* tetragonal TiRuO₄ (space group No. 109): PW91 computed band gap 0.00 eV